First-principles data

Au$_2$La, film, in (110) orientation,, roughly 8 angstroms thick by r2SCAN => mean density of states in a window of roughly ±0.2 eV centred on E$_F$ 0.725 states/eV per atom
Al$_3$Zr$_2$, film, in (110) orientation,, around 9 Å thick, {210} surface in the parent cubic setting by HSE06 => mean density of states in a window of roughly ±0.2 eV centred on E$_F$ 0.498 states/eV per atom
MoW$_3$C$_4$(11$\bar{2}$0) surface in No. 187, d$_{slab}$ = 5.8 Å by r²SCAN+SOC => mean density of states in a window of roughly ±0.2 eV centred on E$_F$ 0.522 states/eV per atom
Ga$_2$Ti$_3$Hf(0 1 0) surface in No. 26, d$_{slab}$ = 8.3 Å by r²SCAN+SOC => mean density of states in a window of roughly ±0.2 eV centred on E$_F$ 1.444 states/eV per atom
AgPdSr$_2$, film, in (110) orientation,, roughly 13 Å in thickness, outermost Ag sites occupied by Cu by r2SCAN (remark: doubtful) => mean density of states in a window of roughly ±0.2 eV centred on E$_F$ 0.517 states/eV per atom
FeCo4Ni in P3m1, (11-20) surface, 7.4 Å film by HSE06 (remark: doubtful: the cells may differ in a second way, such as a distortion that only some of them made, so their differences needn't come from the stated change) => mean density of states in a window of roughly ±0.2 eV centred on E$_F$ 0.209 states/eV per atom, spin polarization near E$_F$ 14.36 %
CuPtSc in No. 107 by LDA => mean density of states in a window of roughly ±0.2 eV centred on E$_F$ 0.527 states/eV per atom, Fermi velocity averaged over the Fermi surface 4.318 10⁵ m/s
Fe$_{10}$Si, film, in (100) orientation,, roughly 10 Å in thickness, outermost Fe sites occupied by Ni by PBEsol => mean density of states in a window of roughly ±0.2 eV centred on E$_F$ 1.013 states/eV per atom, spin polarization near E$_F$ -23.75 %, largest on-site spin moment 2.789 μB
D019 InTi$_3$(10$\bar{1}$0) surface, d$_{slab}$ = 15.2 Å by HSE06 => mean density of states in a window of roughly ±0.2 eV centred on E$_F$ 0.725 states/eV per atom
InZnPd$_2$(1 1 0) surface in No. 225, d$_{slab}$ = 11.1 Å by r2SCAN (remark: doubtful) => mean density of states in a window of roughly ±0.2 eV centred on E$_F$ 0.394 states/eV per atom
Sn$_2$GaSb(1 1 0) surface in No. 122, d$_{slab}$ = 9.0 Å by optB88-vdW (remark: doubtful) => mean density of states in a window of roughly ±0.2 eV centred on E$_F$ 0.175 states/eV per atom
In$_4$AgMg$_5$ in No. 123 by HSE06 => mean density of states in a window of roughly ±0.2 eV centred on E$_F$ 0.336 states/eV per atom
rutile-type ruthenium(IV) oxide(1 0 0) surface, d$_{slab}$ = 11.2 Å by r2SCAN => mean density of states in a window of roughly ±0.2 eV centred on E$_F$ 0.541 states/eV per atom
AgTi$_2$ in No. 139 by r2SCAN => mean density of states in a window of roughly ±0.2 eV centred on E$_F$ 0.613 states/eV per atom, Fermi velocity averaged over the Fermi surface 3.660 10⁵ m/s
Y2IrGe in P21/m, (010) surface, 8.2 Å film by LDA => mean density of states in a window of roughly ±0.2 eV centred on E$_F$ 0.833 states/eV per atom
ZrTiN in C2/m, (010) surface, 7.9 Å film by HSEsol => mean density of states in a window of roughly ±0.2 eV centred on E$_F$ 0.491 states/eV per atom